Crystal; Space group; System; Theory; Calculated Eg (direct) [eV]
triclinic In2AlGaB2N6; P1, No. 1; at 3 GPa; HISS+SOC; 4.032
rhombohedral SrLaPSe; R3m, No. 160; +0.8% biaxial strain in the (0001) plane; GGA-PBEsol; 1.103